First-principles data

[r²SCAN] Cs2CoF6 (Fm-3m): density of states within about 0.4 eV of the Fermi level = 0.114 states/eV per atom, spin polarisation near the Fermi level = -17.95 %, largest spin moment on one atom = 3.451 μB
[r²SCAN] orthorhombic Zn7Se6Te (Imm2): lattice constant a = 4.055 Å, lattice constant b = 28.38 Å, lattice constant c = 5.721 Å
[r²SCAN] rhombohedral SrIrZnSn (R3m), Sb_Sn defect, 1 in every 8 substituted: lattice constant a = 4.445 Å, lattice constant c = 16.93 Å, mean distance from the doped site to its 6 nearest neighbours = 2.785 Å, change in volume per atom = -0.047 %
[PBEsol] Fe5Ge (P-3m1), neutral Fe vacancy (next to 11 Fe and 3 Ge), 36-atom cell, Fe-rich: formation energy = 1.1 eV
[r²SCAN+D3(BJ)-ATM] hexagonal LuCuO2 (P6_3/mmc), Ti_Lu defect, 1 in every 8 substituted (remark: doubtful: the run may have ended in a false, metastable or unconverged electronic or spin state): largest spin moment on one atom = 0.782 μB
[r²SCAN] (100) tetragonal ordered Mg0.2Cd0.8O surface (I-4), film thickness 3.9 Å: electron affinity = 4.8 eV
[HSE06] (001) tetragonal NbGa surface (I4_1/amd), film thickness 19.7 Å: calculated band gap = 0.0 eV
[r²SCAN] Mg14ZnGa (P-6m2), neutral Zn-on-Mg antisite (next to 1 Ga, 10 Mg and 1 Zn), 48-atom cell: mean outward shift of the defect site's first shell of neighbours = -0.053 Å, largest shift of a host atom = 0.126 Å
[PET-MAD-S 1.6 (machine-learned potential)] orthorhombic RbHg2InTe4 (I222) (remark: without LO-TO splitting): highest zone-center phonon frequency = 196 cm-1
[PET-OMat-S (machine-learned potential)] Ag5Sn (Cmmm): volume = 19 Å³/atom
[PBEsol] rhombohedral BiFeO3 (R3c), B substituting for Fe, 1 in 8: substitution energy = -1.8 eV
[r²SCAN] tetragonal In4Al4PNAs6 (I-42m): density = 4.710 g/cm³, mean distance to the nearest neighbour = 2.390 Å, lattice constant a = 5.722 Å, lattice constant c = 22.87 Å, mean distance from P to its 4 nearest neighbours = 2.575 Å, mean distance from N to its 4 nearest neighbours = 2.227 Å
[r²SCAN+rVV10] monoclinic La2Ti2SiO9 (C2/m), Cd_Ti defect (site 1 of 2), 1 in every 4 substituted (remark: doubtful: it includes the strain energy of another functional's geometry): substitution energy = 10.5 eV
[r²SCAN] rhombohedral Cd2Zn4S5Se (R3m), Al_Zn defect (site 1 of 4), 1 in every 16 substituted: lattice constant a = 3.944 Å, lattice constant c = 58.97 Å, mean distance from the doped site to its 4 nearest neighbours = 2.315 Å, change in volume per atom = 0.785 %
[r²SCAN+rVV10] trigonal WTi2SiC4 (P3m1), Cr_W defect, 1 in every 4 substituted (remark: doubtful: the average over energy may be far from the value at the Fermi level itself, and can even change the other way): density of states within about 0.4 eV of the Fermi level = 0.240 states/eV per atom, spin polarisation near the Fermi level = -7.44 %
[HSE06] monoclinic ordered Ga0.125Al0.875P0.875As0.125 (Cm), Si_Al defect (site 5 of 7), 7.14% Si-doped: calculated widest gap near the Fermi level = 1.897 eV, calculated gap between filled and empty levels = 0.000 eV
[r²SCAN] tetragonal Ga2Se3 (I4_1md), Cl_Se defect (3-fold site), 1 in every 24 substituted: calculated widest gap near the Fermi level = 2.168 eV, calculated gap between filled and empty levels = 0.000 eV; vs lab value: undoped Ga2Se3 (β, Cc): band gap 1.98 eV (300 K, indirect, optical absorption)
[r²SCAN] monoclinic FeRhCo2N (P2/m), O_N defect, 1 in every 6 substituted: density of states within about 0.4 eV of the Fermi level = 0.654 states/eV per atom, spin polarisation near the Fermi level = -72.00 %, net spin moment of the cell = 44.52 μB, largest spin moment on one atom = 3.102 μB
[r²SCAN+rVV10] orthorhombic MgScCrS4 (Imma), Ti_Sc defect, 1 in every 4 substituted: substitution energy = 1.6 eV
[rVV10] Y2CI2 (R-3m) (remark: without LO-TO splitting): highest zone-center phonon frequency = 451 cm-1
[PBEsol] La2Pt6Ga (C2/m): formation energy = -0.9 eV/atom
[r²SCAN] cubic BaLaAl2O6 (Fm-3m), Sc_La defect, 1 in every 4 substituted: density of states within about 0.4 eV of the Fermi level = 0.619 states/eV per atom
[HSEsol] (010) monoclinic Sc4N2Se3 surface (C2/m), film thickness 3.7 Å: electron affinity = 3.2 eV
[PET-OMAD-S (machine-learned potential)] monoclinic ordered Sc4CNSe1.5S0.5 (C2/m): transverse speed of sound in a polycrystal = 4.457 km/s, elastic Debye temperature = 592.9 K